Calculated properties

compound; system; method; remark; result
reaction Ru(acac)* + H* → Ru* + Hacac* on Ru(0001); Hacac: acetylacetone (enol), acac: acetylacetonate; rev-vdW-DF2; -; "Ru-C distance in the transition state (breaking bond) 3.02 Å; O-H distance in the transition state (forming bond) 1.30 Å; magnitude of the transition state's imaginary frequency (rigid slab) 1215 cm-1; net Bader charge on the adsorbate in the transition state -0.43 e; zero-point correction to the forward barrier -0.14 eV"
Ga-P cleavage by aqueous acetic acid in a Ga(OH)2(H2O)-PH2 cluster representing GaP; microsolvated by 3 extra waters, 1 mol/L etchant, metal binds the entering ligand first; PBE0-D3(BJ)/SMD//B3LYP-D4; "this method missed its lab check; includes the metal's uptake of water; the metal may hold too few waters"; "Gibbs energy of the reactant complex relative to the separated reactants (25 °C) -21.3 kJ/mol; Gibbs energy of the first transition state relative to the separated reactants (Ga-O forms, 25 °C) 21.0 kJ/mol; Gibbs energy of the first intermediate relative to the separated reactants (with the bond whole and a new group other than water on the metal, 25 °C) -27.4 kJ/mol; Gibbs energy of the second transition state relative to the separated reactants (H transfer, 25 °C) 32.5 kJ/mol; Gibbs energy of the second intermediate relative to the separated reactants (with the bond whole and a new group other than water on the metal, 25 °C) -2.7 kJ/mol; Gibbs energy of the product complex relative to the separated reactants (25 °C) -18.5 kJ/mol"
gaseous AsEt3; name: triethylarsine; ωB97M-V without VV10//ωB97X-D3(BJ); -; dipole moment 1.02 D
a-InGaZnO4 (cooling rate 270 K/ps); O atom (neighbours Ga at 1.84 Å (which has 4 O), Zn at 1.98 Å (4 O), Zn at 2.15 Å (4 O), In at 2.20 Å (5 O)), undefected host, quenched structure no. 2, broadening width 1 eV, energies corrected to reproduce the experimental peak in ZnO; LAK with a full core hole on r2SCAN geometries; "not checked against measurements; a learned potential made the glass"; "peak cross-section of the O K-edge absorption (1st of 3 peaks) 1.09 Mb; peak cross-section of the O K-edge absorption (2nd of 3 peaks) 0.89 Mb; peak cross-section of the O K-edge absorption (3rd of 3 peaks) 0.51 Mb"
bcc Mo(110) / 4 atomic planes of bcc Ta(110) / bcc W(110) junction; lowest layer listed first, strain within 2.7%, close-packed rows parallel; RPBE; "the same calculation in r2SCAN missed its lab check; an idealized interface"; "work of adhesion (between the lower Mo and the Ta) 5.24 J/m²; work of adhesion (between the Ta and the upper W) 5.65 J/m²"
a-WO3 surface (4.1 OH nm⁻²) representing the native oxide of tungsten; "reaction [C4H10O3P]* + Ru(tmm)(CO)3 → [C4H10O3P]Ru(tmm)(CO)2* + CO (Ru(tmm)(CO)3 = tricarbonyl(trimethylenemethane)ruthenium) at a full inhibitor layer of butylphosphonic acid (bound by BuPO3H2 + OH* → PC4H10O3* + H2O; 1.4 per nm²), 1.46 nm² of surface per supercell"; r2SCAN+rVV10; "not checked against measurements; may be too low, as electrons probably enter the slab's coarsely sampled conduction band; one patch of a glass that a learned potential made"; reaction energy (from the separated reactants to the adsorbed products) 1.01 eV
Ti(HBr)(NH2)Br2* formation from Ti(NH3)Br3* on N/Ti-terminated TiN(100); -; harmonic transition-state theory on rev-vdW-DF2; "this method missed its lab check on barriers; further bonds break past the saddle"; "log10 of the forward rate constant in s⁻¹ (200 °C) -4.8; log10 of the forward rate constant in s⁻¹ (300 °C) -1.7; log10 of the forward rate constant in s⁻¹ (400 °C) 0.5; log10 of the backward rate constant in s⁻¹ (300 °C) 8.0"
the reaction Al(CH3)3* → Al(CH3)2* + CH3* on Al/Ni-terminated NiAl(110) precovered with 2.4 acac per nm²; 1.64 nm² cell, acac: acetylacetonate; harmonic transition-state theory on RPBE//rev-vdW-DF2; "may be too fast, as any rise to the separated fragments isn't counted; the reactant is unbound in this method, so this means little"; "log10 of the forward rate constant in s⁻¹ (200 °C) 10.6; log10 of the forward rate constant in s⁻¹ (300 °C) 11.1; log10 of the forward rate constant in s⁻¹ (400 °C) 11.4"